Simulation summary

Formula & Space group & Functional & Result \\
\hline
NpLiRb2Cl6 & Fm-3m & r2SCAN+rVV10 & magnitude of the spin contribution to the neptunium magnetic moment in the presence of SOC 3.52 μB; net spin moment with SOC 3.88 μB per formula unit \\
ZnIr2V & P4/mmm & r2SCAN & magnitude of the spin contribution to the vanadium magnetic moment in the presence of SOC 0.61 μB; net spin moment with SOC 0.63 μB per formula unit \\
Cr2Te3 & P-31c & r2SCAN & magnitude of the spin contribution to the tellurium magnetic moment in the presence of SOC 0.20 μB; net spin moment with SOC 6.12 μB per formula unit \\
FeMnTlCl5 & P-1 & r2SCAN+U+rVV10 & magnitude of the spin contribution to the manganese magnetic moment in the presence of SOC 4.46 μB; magnitude of the spin contribution to the iron magnetic moment in the presence of SOC 3.49 μB \\
UCmO4 & R-3m & r2SCAN+U & magnitude of the spin contribution to the uranium magnetic moment in the presence of SOC 0.81 μB; Cm spin moment magnitude (with SOC) 6.27 μB \\
Mn4MoHf & F-43m & r2SCAN & magnitude of the spin contribution to the manganese magnetic moment in the presence of SOC 3.10 μB \\
V2HfBa3O9 & C2 & r2SCAN+U & magnitude of the spin contribution to the vanadium magnetic moment in the presence of SOC 0.75 μB \\
Cs2CmCl8 & C2/m & r2SCAN+rVV10 & Cm spin moment magnitude (with SOC) 6.12 μB; net spin moment with SOC 5.86 μB per formula unit \\
PuScCaO6 & P-31c & r2SCAN & magnitude of the spin contribution to the plutonium magnetic moment in the presence of SOC 1.05 μB; net spin moment with SOC 0.95 μB per formula unit \\
SnCuCoHf & F-43m & r2SCAN & magnitude of the spin contribution to the cobalt magnetic moment in the presence of SOC 0.81 μB \\
V2WSi6 & C222 & r2SCAN & magnitude of the spin contribution to the vanadium magnetic moment in the presence of SOC 0.22 μB \\
In2CrHf6 & P-62m & r2SCAN & magnitude of the spin contribution to the chromium magnetic moment in the presence of SOC 2.42 μB \\
RuPtO4 & P21/c & r2SCAN & magnitude of the spin contribution to the ruthenium magnetic moment in the presence of SOC 0.90 μB \\
KNaCmNbO5 & P4/nmm & r2SCAN & Cm spin moment magnitude (with SOC) 6.34 μB \\
SnCr2K2S6 & C2/m & r2SCAN & magnitude of the spin contribution to the chromium magnetic moment in the presence of SOC 2.77 μB \\
WCuO4 & P-1 & r2SCAN & magnitude of the spin contribution to the copper magnetic moment in the presence of SOC 0.66 μB \\